DFT results

Crystal, Symmetry, Case, Theory, Remark, Result
Mg4SSeTe2, Cm, -, DFT-PBEsol, -, compression modulus 42 GPa
Na2CdI4, Cmmm, -, BLYP, doubtful: it includes the strain energy of another functional's geometry, enthalpy of formation -1.0 eV/atom
MnCo2CuN, P4/mmm, -, optPBE-vdW, -, "near-Fermi-level density of states (DOS, window half-width ≈ 0.2 eV) 0.991 states/eV per atom; spin polarization near the Fermi level -12.85 %; largest single-site spin moment (m_max) 2.828 μ_B"
BeZn2CdSe4, P-42m, -, PBEsol+U, -, average ε∞ 6.962; polarization-averaged long-wavelength refractive index 2.639
InGaAl2O6, R3m, -, DFT-PBEsol, -, volume per atom 10 Å³/atom
Si5C3Ge2, Imm2, -, DFT-HSE06, -, "near-Fermi-level density of states (DOS, window half-width ≈ 0.4 eV) 0.128 states/eV per atom"
L21 ScAu2Al, -, -, DFT-PBEsol, -, enthalpy of formation -0.7 eV/atom
FeNi2ZnN, P4/mmm, -, DFT-PBEsol, without LO-TO splitting, highest-frequency Γ mode without LO–TO splitting 643 cm-1
Pt2CoAl3, P4/mmm, -, HISS, without LO-TO splitting, highest-frequency Γ mode without LO–TO splitting 408 cm-1
InAl3P3As, Pmm2, +1.5% biaxial (001) strain at constant perpendicular cell length, DFT (LDA), -, calculated minimum vertical band gap 1.478 eV
Cs6AgAuO2, P-6m2, -, AM05, without LO-TO splitting, highest-frequency Γ mode without LO–TO splitting 317 cm-1
IrGe2, Pnnm, -, DFT-PBEsol, -, volume per atom 17 Å³/atom